DFT results

With DFT (r2SCAN), we obtain for intermetallic Fe2CoSn3 (Cmmm, no. 65) a mean Bader charge (Fe) of 0.07 e, a mean Bader charge (Co) of -0.19 e and a mean Bader charge (Sn) of 0.02 e.
With DFT (r2SCAN), we obtain for TaNb2C2 (tantalum niobium carbide) (R-3m, no. 166) a mean Bader charge (Ta) of 1.92 e, a mean Bader charge (Nb) of 0.95 e and a mean Bader charge (C) of -1.91 e.
Calculations on LaNiRhZn (R3m) with DFT (r2SCAN) yield a mean Bader charge (La) of 1.45 e, a mean Bader charge (Ni) of -0.45 e, a mean Bader charge (Rh) of -1.00 e and a mean Bader charge (Zn) of 0.01 e.
With DFT (r2SCAN), we obtain for PuOsB4 (plutonium osmium boride) (Cmmm, no. 65) a mean Bader charge (Pu) of 1.55 e, a mean Bader charge (Os) of -0.04 e and a mean Bader charge (B) of -0.38 e.
With DFT (r2SCAN), we obtain for intermetallic Mg5PdIn2 (I4/mmm, no. 139) a mean Bader charge (Mg) of 1.38 e, a mean Bader charge (Pd) of -4.50 e and a mean Bader charge (In) of -1.19 e.
Calculations on Sr4PdSn (C2/c) with DFT (r2SCAN) yield a mean Bader charge (Sr) of 1.17 e, a mean Bader charge (Pd) of -2.12 e and a mean Bader charge (Sn) of -2.54 e.
With r²SCAN+rVV10, we obtain for AgGaI4 (silver gallium iodide) (I-4, no. 82) a mean Bader charge (Ag) of 0.33 e, a mean Bader charge (Ga) of 1.04 e and a mean Bader charge (I) of -0.34 e.
Calculations on La2Ir3Si (R-3m) with DFT (r2SCAN) yield a mean Bader charge (La) of 1.41 e, a mean Bader charge (Ir) of -1.06 e and a mean Bader charge (Si) of 0.35 e.
With DFT (r2SCAN), we obtain for Sc4RuTe (P21/m) a mean Bader charge (Sc) of 1.15 e, a mean Bader charge (Ru) of -2.84 e and a mean Bader charge (Te) of -1.77 e.
Calculations on intermetallic LaSc5Al4 (P4/mmm, no. 123) with DFT (r2SCAN) yield a mean Bader charge (La) of -0.16 e, a mean Bader charge (Sc) of 1.16 e and a mean Bader charge (Al) of -1.41 e.
With DFT (r2SCAN), we obtain for intermetallic BaMg2AgAu (I4mm, no. 107) a mean Bader charge (Ba) of 1.25 e, a mean Bader charge (Mg) of 1.34 e, a mean Bader charge (Ag) of -1.73 e and a mean Bader charge (Au) of -2.20 e.
Calculations on intermetallic Ca3Cu8Sn4 (P63mc, no. 186) with DFT (r2SCAN) yield a mean Bader charge (Ca) of 1.37 e, a mean Bader charge (Cu) of -0.26 e and a mean Bader charge (Sn) of -0.51 e.
With r²SCAN+rVV10, we obtain for calcium monocarbide (C2/m, no. 12) a mean Bader charge (C) of -1.01 e.
Calculations on intermetallic Pt4Zn5Ga2 (P2/m, no. 10) with DFT (r2SCAN) yield a mean Bader charge (Pt) of -0.92 e, a mean Bader charge (Zn) of 0.49 e and a mean Bader charge (Ga) of 0.62 e.
With DFT (r2SCAN), we obtain for intermetallic ScHf2Pd2 (P4/mbm, no. 127) a mean Bader charge (Sc) of 1.25 e, a mean Bader charge (Hf) of 1.33 e and a mean Bader charge (Pd) of -1.95 e.
With DFT (r2SCAN), we obtain for Y2Ir2In (Immm) a mean Bader charge (Y) of 1.70 e, a mean Bader charge (Ir) of -1.72 e and a mean Bader charge (In) of 0.04 e.
With DFT (r2SCAN), we obtain for intermetallic Pd6Au5Bi (Immm, no. 71) a mean Bader charge (Pd) of -0.01 e, a mean Bader charge (Au) of -0.15 e and a mean Bader charge (Bi) of 0.78 e.
Calculations on intermetallic ZrNiIrSn (F-43m, no. 216) with DFT (r2SCAN) yield a mean Bader charge (Zr) of 1.67 e, a mean Bader charge (Ni) of -0.37 e, a mean Bader charge (Ir) of -1.64 e and a mean Bader charge (Sn) of 0.35 e.
Calculations on TbO(OH) (P21/m) with DFT (r2SCAN) yield a mean Bader charge (Tb) of 2.19 e, a mean Bader charge (O) of -1.37 e and a mean Bader charge (H) of 0.55 e.
With DFT (r2SCAN), we obtain for intermetallic Ni2IrPt (P4/mmm, no. 123) a mean Bader charge (Ni) of 0.38 e, a mean Bader charge (Ir) of -0.33 e and a mean Bader charge (Pt) of -0.43 e.
Calculations on Y4Au3Zn (Pmm2) with DFT (r2SCAN) yield a mean Bader charge (Y) of 1.69 e, a mean Bader charge (Au) of -1.83 e and a mean Bader charge (Zn) of -1.24 e.
With DFT (r2SCAN), we obtain for Na2TlSbF6 (R3, no. 146) a mean Bader charge (Na) of 0.91 e, a mean Bader charge (Tl) of 0.86 e, a mean Bader charge (Sb) of 2.21 e and a mean Bader charge (F) of -0.81 e.
Calculations on trigonal sodium uranyl tricarbonate with DFT (r2SCAN) yield a mean Bader charge (Na) of 0.91 e, a mean Bader charge (U) of 3.03 e, a mean Bader charge (C) of 2.36 e and a mean Bader charge (O) of -1.25 e.
Calculations on BaLa5Cr5TiO18 (P3, no. 143) with r²SCAN+U yield a mean Bader charge (Ba) of 1.55 e, a mean Bader charge (La) of 2.15 e, a mean Bader charge (Cr) of 1.86 e, a mean Bader charge (Ti) of 2.35 e and a mean Bader charge (O) of -1.33 e.